Simulation summary

HSE06 on r²SCAN geometries run on Si (space group Fd-3m), Ta dopant on the Si lattice site at the positive (interstitial) Frank partial, Burgers vector 1/3⟨111⟩, line along ⟨110⟩, fault plane (111), core structure: 5/7 ring, with every atom fourfold, one defect per 15.4 Å of line (remark: the same calculation in r2SCAN missed its lab check) finished: binding energy to the dislocation (positive if they attract, Fermi level 0.19 eV above the valence band) = 2.08 eV, binding energy to the dislocation (positive if they attract, Fermi level 0.8 eV above the valence band) = 2.15 eV
DFT-PBEsol run on Ta (space group Im-3m), Al solute substituting for Ta at the screw dislocation with Burgers vector 1/2⟨111⟩, Burgers vector b = 1/2⟨111⟩, ξ = ⟨111⟩, linear defect density of 1 per 8.5 Å (remark: the same calculation in r2SCAN missed its lab check) finished: binding energy to the dislocation (positive if they attract) = 0.25 eV
dielectric-dependent r²SCAN hybrid on r²SCAN geometries run on SiC (space group F-43m), substitutional Ta on the Si site at the Si-core 30° Shockley partial, Burgers vector 1/6⟨112⟩, line along ⟨110⟩, glide plane (111), core structure: glide set, with its core atoms paired along the line, one defect per 12.3 Å of line (remark: the same calculation in r2SCAN missed its lab check in Si) finished: binding energy to the dislocation (positive if they attract, charge +1) = 0.74 eV